{"formula": "rhombohedral NaBiSeTe (112̄0)", "sg": "#160", "case": "8.7 Å slab", "xc": "PBE", "average nearest-neighbor distance [angstrom]": 2.825, "film thickness measured between the outermost atomic centers [angstrom]": 7.035, "min. internuclear distance [angstrom]": 2.704}
{"formula": "tetragonal LaSi₂NbO₈ (100)", "sg": "#119", "case": "10.4 Å slab", "xc": "PBE", "average nearest-neighbor distance [angstrom]": 1.738, "film thickness measured between the outermost atomic centers [angstrom]": 9.292, "min. internuclear distance [angstrom]": 1.597}
{"formula": "PdNb2O3S3", "sg": "Cm", "case": "sheet, 2 layers", "xc": "PBE+D3(BJ)", "average nearest-neighbor distance [angstrom]": 2.165, "thickness excluding van der Waals radii [angstrom]": 8.702, "average interlayer spacing [angstrom]": 5.543}
{"formula": "cadmoselite (CdSe)", "case": "(101̄0)-oriented surface, 3.8 Å slab", "xc": "PBE", "average nearest-neighbor distance [angstrom]": 2.600, "film thickness measured between the outermost atomic centers [angstrom]": 1.889, "min. internuclear distance [angstrom]": 2.600}
{"formula": "trigonal Li₂HfN₂ (101̄1)", "sg": "#164", "case": "10.0 Å slab", "xc": "PBE", "average nearest-neighbor distance [angstrom]": 1.984, "film thickness measured between the outermost atomic centers [angstrom]": 11.59, "min. internuclear distance [angstrom]": 1.834}
{"formula": "rhombohedral BeSnAs₂ (112̄0)", "sg": "#160", "case": "3.9 Å slab", "xc": "LDA", "average nearest-neighbor distance [angstrom]": 2.278, "film thickness measured between the outermost atomic centers [angstrom]": 2.461, "min. internuclear distance [angstrom]": 2.169}
{"formula": "monoclinic Pd₂Au₃Ag (100)", "sg": "#12", "case": "11.6 Å slab", "xc": "r2SCAN", "average nearest-neighbor distance [angstrom]": 2.831, "film thickness measured between the outermost atomic centers [angstrom]": 9.455, "min. internuclear distance [angstrom]": 2.801}
{"formula": "Co2AgCu4", "sg": "C2/m", "case": "(100) surface, 15.8 Å film", "xc": "PBE", "average nearest-neighbor distance [angstrom]": 2.476, "film thickness measured between the outermost atomic centers [angstrom]": 15.13, "min. internuclear distance [angstrom]": 2.266}
{"formula": "α-PbO2-type GeO₂ (010)", "case": "10.8 Å slab", "xc": "PBE", "average nearest-neighbor distance [angstrom]": 1.855, "film thickness measured between the outermost atomic centers [angstrom]": 9.845, "min. internuclear distance [angstrom]": 1.809}
{"formula": "orthorhombic WMoTe₄", "sg": "#51", "case": "freestanding sheet, 1L", "xc": "rVV10", "average nearest-neighbor distance [angstrom]": 2.764, "thickness excluding van der Waals radii [angstrom]": 3.658, "lattice parameter a [angstrom]": 3.592, "b-axis lattice constant [angstrom]": 6.224}
{"formula": "ZrMoS4", "sg": "Pmma", "case": "sheet, 1 layer", "xc": "PBE+D3(BJ)", "average nearest-neighbor distance [angstrom]": 2.450, "thickness excluding van der Waals radii [angstrom]": 3.206, "lattice parameter a [angstrom]": 3.315, "b-axis lattice constant [angstrom]": 5.863}
{"formula": "orthorhombic Pb₅S₄Se (100)", "sg": "#71", "case": "8.6 Å slab", "xc": "PBE", "average nearest-neighbor distance [angstrom]": 2.777, "film thickness measured between the outermost atomic centers [angstrom]": 6.569, "min. internuclear distance [angstrom]": 2.753}
{"formula": "orthorhombic CrVP₂ (010)", "sg": "#44", "case": "7.9 Å slab", "xc": "PBE", "remark": "doubtful", "average nearest-neighbor distance [angstrom]": 2.314, "film thickness measured between the outermost atomic centers [angstrom]": 6.426, "min. internuclear distance [angstrom]": 2.244}
{"formula": "orthorhombic FeCoSeTe", "sg": "#25", "case": "freestanding sheet, 3-layer slab", "xc": "rev-vdW-DF2", "remark": "doubtful", "average nearest-neighbor distance [angstrom]": 2.334, "thickness excluding van der Waals radii [angstrom]": 14.31, "average interlayer spacing [angstrom]": 5.674}
{"formula": "Si₃N₄", "case": "(0001) surface slab, around 7 angstroms thick, outermost nitrogen swapped out for arsenic", "xc": "PBE", "average nearest-neighbor distance [angstrom]": 1.800, "thickness excluding van der Waals radii [angstrom]": 8.341, "distance from a substituted site to the nearest host atom in the film [angstrom]": 2.852}
{"formula": "hexagonal Re₂N (101̄0)", "sg": "#194", "case": "7.4 Å slab", "xc": "PBE", "average nearest-neighbor distance [angstrom]": 2.125, "film thickness measured between the outermost atomic centers [angstrom]": 6.929, "min. internuclear distance [angstrom]": 2.108}
{"formula": "pyrite-type IrO₂ (110)", "case": "8.6 Å slab", "xc": "r2SCAN", "average nearest-neighbor distance [angstrom]": 1.945, "film thickness measured between the outermost atomic centers [angstrom]": 8.255, "min. internuclear distance [angstrom]": 1.897}
{"formula": "Ga6P3Sb2As", "sg": "C2", "case": "(100) surface, 6.1 Å film", "xc": "r2SCAN", "average nearest-neighbor distance [angstrom]": 2.404, "film thickness measured between the outermost atomic centers [angstrom]": 5.042, "min. internuclear distance [angstrom]": 2.325}
{"formula": "FeTeS", "sg": "Pmn21", "case": "(010) surface, 4.9 Å film", "xc": "PBE", "remark": "doubtful", "average nearest-neighbor distance [angstrom]": 2.197, "film thickness measured between the outermost atomic centers [angstrom]": 6.091, "min. internuclear distance [angstrom]": 2.103}
{"formula": "orthorhombic FeCoB₂ (100)", "sg": "#31", "case": "4.5 Å slab", "xc": "PBE", "average nearest-neighbor distance [angstrom]": 1.939, "film thickness measured between the outermost atomic centers [angstrom]": 2.926, "min. internuclear distance [angstrom]": 1.794}
{"formula": "antifluorite Li₂Se (110)", "case": "4.3 Å slab", "xc": "r2SCAN", "average nearest-neighbor distance [angstrom]": 2.490, "film thickness measured between the outermost atomic centers [angstrom]": 1.926, "min. internuclear distance [angstrom]": 2.490}
{"formula": "hexagonal CrMo₃C₂N₂ (112̄0)", "sg": "#187", "case": "5.6 Å slab", "xc": "PBEsol", "remark": "doubtful", "average nearest-neighbor distance [angstrom]": 2.003, "film thickness measured between the outermost atomic centers [angstrom]": 4.153, "min. internuclear distance [angstrom]": 1.871}
{"formula": "Sc2Sb2S3Te3", "sg": "Cm", "case": "sheet, 2 layers", "xc": "PBE+D3(BJ)", "average nearest-neighbor distance [angstrom]": 2.692, "thickness excluding van der Waals radii [angstrom]": 16.57, "average interlayer spacing [angstrom]": 9.597}
{"formula": "Na3As-type Rb₃As (0001)", "sg": "#194", "case": "16.3 Å slab", "xc": "PBE", "average nearest-neighbor distance [angstrom]": 3.607, "film thickness measured between the outermost atomic centers [angstrom]": 14.71, "min. internuclear distance [angstrom]": 3.565}
{"formula": "NaC", "sg": "I41/acd", "case": "(110) surface, 9.6 Å film", "xc": "PBE", "average nearest-neighbor distance [angstrom]": 1.900, "film thickness measured between the outermost atomic centers [angstrom]": 8.085, "min. internuclear distance [angstrom]": 1.262}
{"formula": "monoclinic CaBrCl (110)", "sg": "#10", "case": "10.6 Å slab", "xc": "r2SCAN", "average nearest-neighbor distance [angstrom]": 2.753, "film thickness measured between the outermost atomic centers [angstrom]": 9.269, "min. internuclear distance [angstrom]": 2.652}
{"formula": "monoclinic Co₂GeSi (100)", "sg": "#4", "case": "9.1 Å slab", "xc": "PBE", "average nearest-neighbor distance [angstrom]": 2.340, "film thickness measured between the outermost atomic centers [angstrom]": 7.803, "min. internuclear distance [angstrom]": 2.289}
{"formula": "orthorhombic MnCoNi₂ (110)", "sg": "#47", "case": "8.3 Å slab", "xc": "PBE", "average nearest-neighbor distance [angstrom]": 2.446, "film thickness measured between the outermost atomic centers [angstrom]": 6.620, "min. internuclear distance [angstrom]": 2.417}
{"formula": "InGaSe2", "sg": "R3m", "case": "sheet, 1 layer", "xc": "r2SCAN+D3(BJ)", "average nearest-neighbor distance [angstrom]": 2.555, "thickness excluding van der Waals radii [angstrom]": 5.069, "lattice parameter a [angstrom]": 3.878}
{"formula": "orthorhombic PdNi (100)", "sg": "#59", "case": "6.7 Å slab", "xc": "PBE", "average nearest-neighbor distance [angstrom]": 2.481, "film thickness measured between the outermost atomic centers [angstrom]": 5.423, "min. internuclear distance [angstrom]": 2.432}
{"formula": "ScBi₃Sb₄Se₄Te₈", "case": "freestanding sheet", "xc": "PBE", "average nearest-neighbor distance [angstrom]": 2.932, "thickness excluding van der Waals radii [angstrom]": 7.237, "lattice parameter a [angstrom]": 8.513, "b-axis lattice constant [angstrom]": 14.77, "avg. distance from Bi to its 6 NNs [angstrom]": 3.099, "avg. distance from Sc to its 6 NNs [angstrom]": 2.878}
{"formula": "GeSb2Se4", "sg": "R3m", "case": "sheet, 2 layers", "xc": "rev-vdW-DF2", "average nearest-neighbor distance [angstrom]": 2.788, "thickness excluding van der Waals radii [angstrom]": 23.53, "average interlayer spacing [angstrom]": 13.08}